First-principles data

* ScOI [Pmmn]: HSE06 calculated bandgap 3.11 eV